With r²SCAN+U, we obtain for Rb2VO3 (Cmcm) a frequency of the lowest-lying optical mode of 81 cm^-1.

Calculations on Sc2Si (Pnma) with r²SCAN, from the optical spectrum yield a free-carrier plasma frequency ωp of 1.80 eV.